- Ti2AlN (P63/mmc, #194), K substituting for Al: PBEsol on r²SCAN geometries (remark: not checked against measurements) solution energy of K relative to bulk K and bulk Al 5.24 eV
- tantalum disilicide (P6222, #180), N at an interstitial site, most stable site, N next to 2 Si and 1 Ta, N taken from N2 gas: r²SCAN+rVV10 on rescaled r²SCAN geometries (remark: not checked against measurements) E_sol (no ZPE) 1.68 eV, heat of solution with the ZPE correction calculated in r2SCAN 1.72 eV